Simulation summary

The (100) surface of Zr2TiGe2 (P4/mbm) (10.4 Å film) was studied in OFR2, where its electronic density of states near the Fermi level (within about 0.2 eV) equals 1.106 states/eV per atom. Within optB88-vdW, the (110) face of monoclinic tantalum niobium carbide Ta$_{3}$NbC (C2/m, monoclinic) (slab thickness = 12.5 Å) is found to have an electronic density of states near the Fermi level (within about 0.2 eV) of 0.782 states/eV per atom. cubic iridium silicide Ir$_{2}$Si (Fm-3m, cubic) was studied in DFT-PBEsol, where its electronic density of states near the Fermi level (within about 0.2 eV) equals 0.831 states/eV per atom, its mean Fermi velocity ⟨v$_{F}$⟩ equals 6.438 10⁵ m/s, its G$_{H}$ equals 72.73 GPa, its E$_{VRH}$ equals 200.6 GPa, its elastic constant C$_{11}$ equals 473.8 GPa and its elastic constant C$_{12}$ equals 177.9 GPa. Within DFT-PBEsol, the (100) face of tetragonal barium palladium tin antimonide BaPd$_{2}$SnSb (P4/nmm, tetragonal) (slab thickness = 4.7 Å) is found to have an electronic density of states near the Fermi level (within about 0.2 eV) of 0.750 states/eV per atom. Within HSE03, the (001) face of orthorhombic scandium rhodium germanide Sc$_{6}$Rh$_{5}$Ge (Immm, orthorhombic) (slab thickness = 6.8 Å) (remark: doubtful) is found to have an electronic density of states near the Fermi level (within about 0.2 eV) of 0.360 states/eV per atom. Within OFR2, the (110) face of tetragonal titanium selenide Ti$_{5}$Se$_{4}$ (I4/m, tetragonal) (slab thickness = 20.3 Å) is found to have an electronic density of states near the Fermi level (within about 0.2 eV) of 0.709 states/eV per atom. Within HISS, the (110) face of tetragonal Zr-Zn-In compound Zr$_{3}$ZnIn$_{2}$ (P4/mmm, tetragonal) (slab thickness = 8.7 Å) is found to have an electronic density of states near the Fermi level (within about 0.2 eV) of 0.785 states/eV per atom. The (110) face of tetragonal Sc-Ti-In compound Sc$_{4}$TiIn$_{5}$ (P4/mmm, tetragonal) (slab thickness = 4.4 Å) was studied in DFT-HSE06, where its electronic density of states near the Fermi level (within about 0.2 eV) equals 0.243 states/eV per atom, its spin polarization near the Fermi level equals 26.41 % and its maximum site-projected spin moment equals 1.210 μ_B. The (10-10) face of trigonal tungsten titanium oxide WTi$_{2}$O$_{6}$ (P-31m, trigonal) (slab thickness = 17.2 Å) was studied in DFT-HSE06, where its electronic density of states near the Fermi level (within about 0.2 eV) equals 0.108 states/eV per atom, its spin polarization near the Fermi level equals 99.78 % and its maximum site-projected spin moment equals 0.687 μ_B. The (101) face of tetragonal Nb-Pd compound Nb$_{3}$Pd$_{2}$ (I4/mmm, tetragonal) (slab thickness = 5.5 Å) was studied in DFT-PBEsol, where its electronic density of states near the Fermi level (within about 0.2 eV) equals 1.142 states/eV per atom. A 2D slab of monoclinic vanadium chloride VCl$_{3}$ (C2/m, monoclinic) (1L nanosheet) was studied in rVV10, where its electronic density of states near the Fermi level (within about 0.2 eV) equals 0.862 states/eV per atom, its spin polarization near the Fermi level equals 100 % and its maximum site-projected spin moment equals 1.778 μ_B. CsCl-type ThSe was studied in TASK, where its electronic density of states near the Fermi level (within about 0.2 eV) equals 0.376 states/eV per atom and its mean Fermi velocity ⟨v$_{F}$⟩ equals 7.520 10⁵ m/s. The (11-20) surface of PtNi2Si3 (R3m) (7.4 Å film) was studied in HSE12, where its electronic density of states near the Fermi level (within about 0.2 eV) equals 0.219 states/eV per atom. The (100) surface of Fe8Pt (I4/mmm) (4.3 Å film) was studied in DFT-PBEsol, where its electronic density of states near the Fermi level (within about 0.2 eV) equals 1.145 states/eV per atom, its spin polarization near the Fermi level equals -64.60 % and its maximum site-projected spin moment equals 2.930 μ_B. monoclinic Ni-Cu-Al compound NiCu$_{5}$Al$_{4}$ (Cm, monoclinic) was studied in DFT-HSE06, where its electronic density of states near the Fermi level (within about 0.2 eV) equals 0.231 states/eV per atom. Within WC, the (110) face of monoclinic Sr-Pt-In compound SrPt$_{2}$In$_{2}$ (C2/m, monoclinic) (slab thickness = 12.1 Å) is found to have an electronic density of states near the Fermi level (within about 0.2 eV) of 0.508 states/eV per atom. Within MVS, a (001) surface slab of Mg-Sc-Pt compound MgScPt (~8 Å thick, indexed on the ordered crystal's axes) is found to have an electronic density of states near the Fermi level (within about 0.2 eV) of 0.558 states/eV per atom. Within r²SCAN+D3(BJ), the (100) face of tetragonal lanthanum platinum antimonide LaPt$_{3}$Sb (I4mm, tetragonal) (slab thickness = 8.3 Å) is found to have an electronic density of states near the Fermi level (within about 0.2 eV) of 0.589 states/eV per atom. Within DFT-HSE06, the (010) face of orthorhombic tungsten vanadium oxide WVO$_{4}$ (Pmn2$_{1}$, orthorhombic) (slab thickness = 9.4 Å) is found to have an electronic density of states near the Fermi level (within about 0.2 eV) of 0.248 states/eV per atom, a spin polarization near the Fermi level of 67.92 % and a maximum site-projected spin moment of 1.578 μ_B. The (100) face of tetragonal Sr-Mg-Pt-Sn compound SrMgPt$_{2}$Sn (I-4m2, tetragonal) (slab thickness = 6.5 Å) was studied in DFT-HSE06, where its electronic density of states near the Fermi level (within about 0.2 eV) equals 0.410 states/eV per atom. The (110) face of orthorhombic Au-Cu-Ga compound Au$_{4}$CuGa$_{2}$ (Pbam, orthorhombic) (slab thickness = 10.9 Å) was studied in DFT-HSE06, where its electronic density of states near the Fermi level (within about 0.2 eV) equals 0.257 states/eV per atom. Within optB88-vdW, the (110) face of cubic Mg-Ir-In compound MgIr$_{2}$In (Fm-3m, cubic) (slab thickness = 4.5 Å) (remark: doubtful) is found to have an electronic density of states near the Fermi level (within about 0.2 eV) of 0.982 states/eV per atom. Within DFT-HSE06, the (110) face of tetragonal Y-Nb-Ru compound Y$_{3}$NbRu$_{4}$ (P4/mmm, tetragonal) (slab thickness = 11.6 Å) is found to have an electronic density of states near the Fermi level (within about 0.2 eV) of 0.439 states/eV per atom. Within DFT-PBEsol, the (11-20) face of hexagonal barium calcium nickel germanide BaCaNi$_{4}$Ge$_{2}$ (P-6m2, hexagonal) (slab thickness = 4.1 Å) (remark: doubtful) is found to have an electronic density of states near the Fermi level (within about 0.2 eV) of 0.516 states/eV per atom. The (0001) face of trigonal Pu-Ta-Rh compound Pu$_{2}$TaRh$_{9}$ (P-3m1, trigonal) (slab thickness = 6.8 Å) was studied in r²SCAN+D3(BJ)-ATM, where its electronic density of states near the Fermi level (within about 0.2 eV) equals 1.659 states/eV per atom. A (0001) surface slab of Ta-Ni compound TaNi$_{3}$ (t ≈ 13 Å, outermost Ni atoms replaced with Cu) was studied in HSE12, where its electronic density of states near the Fermi level (within about 0.2 eV) equals 0.488 states/eV per atom. monoclinic Ca-Ag-Cu compound Ca$_{2}$AgCu$_{2}$ (C2/c, monoclinic) was studied in DFT-HSE06, where its electronic density of states near the Fermi level (within about 0.2 eV) equals 0.346 states/eV per atom. The (101) face of tetragonal Ir-Cu compound Ir$_{4}$Cu (I4/m, tetragonal) (slab thickness = 12.8 Å) was studied in vdW-DF-cx, where its electronic density of states near the Fermi level (within about 0.2 eV) equals 0.946 states/eV per atom. orthorhombic V-Cr compound VCr (Cmmm, orthorhombic) was studied in DFT-HSE06, where its electronic density of states near the Fermi level (within about 0.2 eV) equals 0.619 states/eV per atom and its mean Fermi velocity ⟨v$_{F}$⟩ equals 6.412 10⁵ m/s. Within DFT-r2SCAN, rhombohedral Al$_{2}$AsSb (R-3m, rhombohedral) is found to have an electronic density of states near the Fermi level (within about 0.2 eV) of 0.344 states/eV per atom, a mean Fermi velocity ⟨v$_{F}$⟩ of 8.541 10⁵ m/s, a G$_{H}$ of 37.80 GPa, an E$_{VRH}$ of 97.46 GPa, a ν$_{VRH}$ of 0.289 and a longitudinal wave speed c$_{L}$ in a polycrystal of 5.042 km/s. The (110) surface of MgZr4Cu (P4/mmm) (8.8 Å film) was studied in DFT-HSE06 (remark: doubtful: the average over energy may be far from the value at the Fermi level itself, and can even change the other way), where its electronic density of states near the Fermi level (within about 0.2 eV) equals 0.680 states/eV per atom. The (100) face of tetragonal barium nickel gold phosphide BaNiAuP (P4/nmm, tetragonal) (slab thickness = 7.7 Å) was studied in DFT-HSE06, where its electronic density of states near the Fermi level (within about 0.2 eV) equals 0.481 states/eV per atom.